DFT results

The O atom (of those within 4 Å) whose 1s level changes most at an O vacancy (charge 0) in InGaZnO4 in a low-density amorphous state at 5.24 g/cm³ was studied in r²SCAN (remark: such values missed their lab check; a learned potential made the glass; some sites aren't minima in HSE06; some sites include a lasting rearrangement of the glass), where its size of the quadrupole coupling C_Q of ¹⁷O (mean over 32 sites) equals 4.06 MHz, its size of the quadrupole coupling C_Q of ¹⁷O (lowest of 32 sites) equals 1.10 MHz, its size of the quadrupole coupling C_Q of ¹⁷O (highest of 32 sites) equals 6.16 MHz, its scatter (1σ) of the size of the quadrupole coupling C_Q of ¹⁷O (over 32 sites) equals 1.50 MHz, its size of the quadrupole coupling C_Q of ¹⁷O (mean over the 4 sites where it's bonded to 1 Ga and 2 Zn) equals 5.43 MHz and its size of the quadrupole coupling C_Q of ¹⁷O (mean over the 3 sites where it's bonded to 1 Ga and 3 Zn) equals 2.39 MHz.